DFT results

r2SCAN predicts that Al for Si in plane 4 (site 1, with 1 Ge and 3 Si as neighbours) at a contact of amorphous Ti0.50(Si,Ge)0.50 on Si0.5Ge0.5, sample 3 has a dopant-induced volume change of -1.07 Å3, a residual energy after dopant removal of 0.0022 eV and an absolute value of the volume change that persists after the dopant is removed of 0.75 Å3.
r2SCAN predicts that B_Si at the a-Ti0.50Si0.50/Si contact (plane 3, site 1, 4 Si neighbours, sample 5) has a dopant-induced volume change of -10.4 Å3, a residual energy after dopant removal of 0.00055 eV and an absolute value of the volume change that persists after the dopant is removed of 0.096 Å3.
r2SCAN gives P substituting for Si in the amorphous Ti0.50(Si,Ge)0.50 film of a contact to Si0.5Ge0.5 (sample 14, site 1, 3 Ti and 3 Si neighbors) a dopant-induced volume change of -1.75 Å3, a residual energy after dopant removal of 0.00085 eV and an absolute value of the volume change that persists after the dopant is removed of 0.032 Å3.
r2SCAN gives B_Si at the a-Y0.33Si0.67/Si contact (plane 1, site 1, 4 Si neighbours, sample 4) a dopant-induced volume change of -14.4 Å3, a residual energy after dopant removal of 0.00020 eV and an absolute value of the volume change that persists after the dopant is removed of 0.14 Å3.
r2SCAN gives the Se-doped a-Ti0.50Si0.50/Si contact (wide sample 4, dopant on Si site 1 in the film, next to 2 Ti + 4 Si) a dopant-induced volume change of 5.70 Å3, a residual energy after dopant removal of -0.020 eV and an absolute value of the volume change that persists after the dopant is removed of 2.1 Å3.
r2SCAN gives substitutional As on Si site 1 (3 Ti and 2 Si neighbors) in the film of the amorphous Ti0.50Si0.50/Si contact (sample 7) a dopant-induced volume change of 2.31 Å3, a residual energy after dopant removal of 0.00023 eV and an absolute value of the volume change that persists after the dopant is removed of 0.045 Å3.
r2SCAN gives antimony replacing silicon at site 1 (surrounded by 1 Co and 3 Si) in atomic plane 1 of sample 2 of an amorphous Co0.50Si0.50 contact on silicon a dopant-induced volume change of 11.6 Å3, a residual energy after dopant removal of 0.0010 eV and an absolute value of the volume change that persists after the dopant is removed of 0.34 Å3.
r2SCAN gives As for Ge in the film (site 3, with 4 Ti and 2 Si as neighbours) at a contact of amorphous Ti0.33(Si,Ge)0.67 on Si0.5Ge0.5, sample 3 a dopant-induced volume change of -0.932 Å3, a residual energy after dopant removal of 0.00097 eV and an absolute value of the volume change that persists after the dopant is removed of 0.21 Å3.
r2SCAN gives substitutional Ga on Si site 1 (2 Ti and 4 Si neighbors) in the film of the amorphous Ti0.50Si0.50/Si contact (sample 6) a dopant-induced volume change of 3.24 Å3, a residual energy after dopant removal of 0.00052 eV and an absolute value of the volume change that persists after the dopant is removed of 0.061 Å3.
r2SCAN predicts that P for Si in plane 3 (site 4, with 4 Si as neighbours) at a contact of amorphous Ti0.50Si0.50 on Si, sample 14 has a dopant-induced volume change of 1.59 Å3, a residual energy after dopant removal of 0.00031 eV and an absolute value of the volume change that persists after the dopant is removed of 0.0080 Å3.
r2SCAN gives a-Ti0.50(Si,Ge)0.50/Si0.5Ge0.5 (contact sample 22, dopant: Sb on Ge, plane 5, site 3, NN: 2 Ge, 2 Si) a dopant-induced volume change of 7.23 Å3, a residual energy after dopant removal of 0.00029 eV and an absolute value of the volume change that persists after the dopant is removed of 0.14 Å3.
r2SCAN predicts that the Ga_Si defect coordinated to 2 Ge and 2 Si at site 1 in plane 3 of Si0.5Ge0.5/a-Ti0.50(Si,Ge)0.50 junction sample 3 has a dopant-induced volume change of -4.83 Å3, a residual energy after dopant removal of 0.0012 eV and an absolute value of the volume change that persists after the dopant is removed of 0.19 Å3.
r2SCAN gives wide sample 3 of the a-Ti0.50(Si,Ge)0.50/Si0.5Ge0.5 contact stack with C in place of Ge in the film (site 3, coordination shell of 4 Ti and 3 Si) a dopant-induced volume change of -22.6 Å3, a residual energy after dopant removal of 0.00077 eV and an absolute value of the volume change that persists after the dopant is removed of 0.32 Å3.
r2SCAN predicts that carbon replacing silicon at site 3 (surrounded by 1 Ti and 4 Si) in atomic plane 2 of sample 4 of an amorphous Ti0.50Si0.50 contact on silicon has a dopant-induced volume change of -20.3 Å3, a residual energy after dopant removal of 0.00055 eV and an absolute value of the volume change that persists after the dopant is removed of 0.0052 Å3.
r2SCAN predicts that a-Ti0.50(Si,Ge)0.50/Si0.5Ge0.5 (wide contact sample 3, dopant: Se on Ge, plane 4, site 5, NN: 1 Ge, 3 Si) has a dopant-induced volume change of -7.80 Å3, a residual energy after dopant removal of 0.00 eV and an absolute value of the volume change that persists after the dopant is removed of 0.049 Å3.
r2SCAN gives Sn_Si at the a-Ni0.50Si0.50/Si contact (plane 4, site 3, 4 Si neighbours, sample 4) a dopant-induced volume change of 7.19 Å3, a residual energy after dopant removal of 0.00092 eV and an absolute value of the volume change that persists after the dopant is removed of 0.16 Å3.
r2SCAN gives Sb_Si at the a-Ti0.50Si0.50/Si contact (plane 4, site 3, 4 Si neighbours, sample 7) a dopant-induced volume change of 7.34 Å3, a residual energy after dopant removal of 0.0021 eV and an absolute value of the volume change that persists after the dopant is removed of 0.012 Å3.